Simulation summary

1. LaCu2O4 [I41/a], Cd substituting for Cu, 1 in 8: DFT-HSE06 (remark: doubtful: the cells may differ in a second way, such as a distortion that only some of them made, so their differences needn't come from the stated change) highest spin moment of any atom 0.714 μ_B
2. RuCs4O4 (001) surface [I4/m, no. 87], 11.8 Å slab: DFT-HSE06 (remark: not the ground state) highest spin moment of any atom 1.190 μ_B
3. double perovskite strontium cobalt tungstate (100) surface [I4/m, no. 87], 8.3 Å slab: DFT-r2SCAN (remark: not the ground state) highest spin moment of any atom 2.470 μ_B
4. Tl2ReCl2Br4 [C2/m], (001) surface, 11.8 Å film: DFT-PBEsol (remark: not the ground state) highest spin moment of any atom 1.840 μ_B
5. Al4Mn3 [I4/mmm, no. 139], Re(Mn) (8-fold site), 1 in every 15 substituted: DFT-r2SCAN highest spin moment of any atom 3.494 μ_B
6. CoB2SnO6 [R-3, no. 148]: r2SCAN+rVV10 highest spin moment of any atom 2.682 μ_B
7. MoV2O6 (100) surface [P42/mnm, no. 136], 9.3 Å slab: DFT-HSE06 highest spin moment of any atom 1.397 μ_B
8. Zr2MoO6 [C2/m]: MS0 highest spin moment of any atom 1.749 μ_B